Calculated properties

[r2SCAN meta-GGA] LaSeS (space group I4/mmm): T_lum (film thickness 10 nm) = 70 %